Computed values

Crystal & Space group & System & Method & Result \\
\hline
RuMg$_{2}$H$_{4}$ & Cmcm, No. 63 & temperature: 600, bands: hse06, doping: 21 & Boltzmann transport at a constant relaxation time (r2SCAN's bands fitted to HSE06's, with spin-orbit coupling) & Seebeck coefficient with 10²¹ electrons per cm³ at 600 K from the bands alone -80 μV/K; conductivity mass with 10²¹ electrons per cm³ at 600 K 0.84 mₑ; complexity factor with 10²¹ electrons per cm³ at 600 K 2.1; peak power factor with electrons at 600 K for 10 fs 23.8 μW/(cm K²); peak power factor with electrons at 600 K for 10 fs along the best axis 28.8 μW/(cm K²); ratio of the best axis's peak power factor with electrons at 600 K to the worst axis's at that doping 1.4 \\
In$_{2}$AuLi$_{2}$ & I4$_{1}$/amd, No. 141 & - & r2SCAN & plasma energy in r2SCAN 6.33 eV; resistivity at 300 K of a square wire 8 nm wide in r2SCAN 26.1 μΩ cm; phonon-limited resistivity at 77 K by Ziman's formula in r2SCAN 3.16 μΩ cm; rise of the phonon-limited resistivity with temperature at 300 K in r2SCAN 0.35 % per K; Drude lifetime of the electrons at 300 K in r2SCAN 7.7 fs; ratio of the highest to the lowest resistivity by direction 1.51 \\